Computed values

formula  system  functional  substitutional energy [eV]
orthorhombic RuB2  Be substitutional on Ru (BeRu), 1 in 8  hybrid DFT (HSE06)  2.65